Computed values

PBEsol+DMFT run on MnPd2In [Fm-3m], at 2.5 GPa finished: maximum PM-phase persistent d-shell moment = 3.993 μ_B, largest instantaneous d-shell magnetic moment = 4.073 μ_B
HSEsol run on TiTa2Si2C5 [P3m1, #156] finished: V/N = 12.1 Å^3/atom